Within r2SCAN+rVV10, AcLa₇O₈Te₂Se₂ (Amm2) is found to have a ρ of 6.69 g/cc, an energy above the lowest-energy combination of other phases of 10 meV atom⁻¹ and a cohesive energy of 6.71 eV/atom. copper palladium oxide (CuPd₃O₄) (Pmna) (pair: Cu Pd) was studied in a learned potential, in random cells that it relaxed and DFT didn't, where its chemical ordering energy from an ML potential on its own optimized structures, without DFT reoptimization equals 10 meV atom⁻¹.